DFT results

Formula; Space group; Case; Method; Remark; Result
triclinic Mg₄SeSTe₂; #1; -; HSE06; -; computed energy gap 2.8 eV
triclinic C₁₅H₁₅N₃O₂; #2; at 2 GPa; PBEsol+D3(BJ); -; electron effective mass 2.41 m₀
orthorhombic Sb₂SO₆; #68; -; Hartree-Fock; -; "onset energy of strong light absorption (abs. coeff. 10/μm) 10.35 eV; optical reflectance for 589 nm light 7.960 %; refractive index at 589 nm 1.786; imaginary part of the refractive index at 589 nm 0.000; refractive index at 193 nm 1.914; imaginary part of the refractive index at 193 nm 0.000"
hexagonal Fe₃DyB₂; #191; -; PBEsol+DMFT; -; "maximum PM-phase persistent d-shell moment 0.580 μB; maximum equal-time d-shell moment 1.790 μB; quasiparticle mass enhancement 1/Z 1.763"
Ti5NbNi6; Immm; -; r2SCAN+rVV10; -; electronic DOS in a window of about ±0.4 eV centered on the Fermi energy 0.898 states/eV per atom
orthorhombic In₅N₂Sb₃; #71; -; PBEsol; doubtful: the cells may differ in a second way, such as a distortion that only some of them made, so their differences needn't come from the stated change; electronic DOS in a window of about ±0.2 eV centered on the Fermi energy 0.276 states/eV per atom
tetragonal ordered Mg₀.₂₅Zn₀.₇₅Ni; #123; -; MACE-MPA-0 (machine-learned potential); -; minimum optical phonon frequency ω_min at the Γ point (imaginary modes negative) 112.0 1/cm
LaIrAl6; P4/mmm; -; SevenNet-0 (machine-learned potential); -; "VRH shear modulus G 24.73 GPa; Hill-averaged Young's modulus 68.08 GPa; elastic stiffness constant C11 139.4 GPa; elastic stiffness constant C12 64.18 GPa; elastic stiffness constant C13 73.23 GPa; elastic stiffness constant C33 127.2 GPa"
tetragonal AlZn₂O₄; #139; -; r²SCAN; -; electronic DOS in a window of about ±0.2 eV centered on the Fermi energy 0.705 states/eV per atom
triclinic InAl₃Ga₂N₆; #1; -; r²SCAN; doubtful: it includes the strain energy of another functional's geometry; formation energy from the elements -1.0 eV/atom
monoclinic Mg₂GeSiO₆; #9; -; LDA; -; directionally averaged hole effective mass (harmonic mean) 2.334 m₀
orthorhombic HgGeSe; #31; -; PET-OMAD-S (machine-learned potential); -; formation energy from the elements -0.1 eV/atom